First-principles data

When WP (B31, Pnma) is measured, the band gap is 0 eV (a metal, no gap). With PBEsol+SOC, we obtain for WP (tungsten monophosphide) (P-6m2) a calculated VBM–CBM gap of 0.00 eV.
Calculations on CuGaPCl (R3m) with HSE06 yield a calculated VBM–CBM gap of 2.55 eV.
With PW91, we obtain for AuInSn (Cm) (+3% biaxial strain in the (001) plane) a calculated VBM–CBM gap of 0.00 eV.
In the lab, unstrained SiO2 (phase not stated) shows a band gap of 9.0 eV (300 K). With HSEsol, we obtain for α-cristobalite SiO2 (P41212) (+2.4% biaxial strain in the (001) plane) a calculated VBM–CBM gap of 7.25 eV.